First-principles data

- V₅W₃Pd₄ (No. 107), I4mm atomic arrangement with 67% mixed pairs: optB88-vdW (remark: doubtful: it includes the strain energy of another functional's geometry) energy relative to the I4mm order with 50% unlike pairs -37.06 meV/atom